When an unsupported nanowire of diameter 0.8 nm with its axis along [010], made of orthorhombic nickel monosilicide (NiSi) in #62 (14 atoms per unit cell, composition Ni<sub>7</sub>Si<sub>7</sub>, T = 300 K, transport along the wire axis) is calculated with r2SCAN meta-GGA (remark: not checked against measurements; partly reconstructed from the ideal cut; magnetic here, unlike the bulk, perhaps spuriously; functionals differ widely on its moments; its moments gain little, and may vanish with more k-points), the ballistic conductance (Fermi level shifted by -0.2 eV) is 3.36 G₀, the ballistic conductance (Fermi level shifted by -0.1 eV) is 3.50 G₀, the ballistic conductance (Fermi level shifted by +0.1 eV) is 4.28 G₀ and the ballistic conductance (Fermi level shifted by +0.2 eV) is 3.96 G₀. When an unsupported nanowire of diameter 0.75 nm with its axis along [111], made of cubic AlPt in #198 (26 atoms per unit cell, composition Al<sub>13</sub>Pt<sub>13</sub>, T = 300 K, transport along the wire axis) is calculated with PBEsol on rescaled r²SCAN geometries (remark: not checked against measurements; partly reconstructed from the ideal cut; very sensitive to the Fermi level), the ballistic conductance (Fermi level shifted by -0.2 eV) is 1.44 G₀, the ballistic conductance (Fermi level shifted by -0.1 eV) is 0.760 G₀, the ballistic conductance (Fermi level shifted by +0.1 eV) is 1.92 G₀ and the ballistic conductance (Fermi level shifted by +0.2 eV) is 1.87 G₀.